At the HSE06+MBD-FI level, 1T-hafnium diselenide (scheme: MBD-FI, parts: layers) shows an exfoliation energy in HSE06+MBD-FI of 16.3 meV/Å².
At the HSE06+MBD-FI (on r²SCAN+rVV10's structures) level, CrPSe$_4$ (space group C2/m) (scheme: MBD-FI, parts: layers) shows an exfoliation energy in HSE06+MBD-FI of 14.27 meV/Å².
At the HSE06+MBD-FI (on r²SCAN+U+rVV10's structures) level, NiS$_2$O$_6$F$_2$ (space group P-3) (scheme: MBD-FI, parts: layers) shows an exfoliation energy in HSE06+MBD-FI of 6.21 meV/Å².
According to HSE06+MBD-FI (on r²SCAN+rVV10's structures), brucite Mg(OH)2 (space group P-3m1) (scheme: MBD-FI, parts: layers) has an exfoliation energy in HSE06+MBD-FI of 32.9 meV/Å².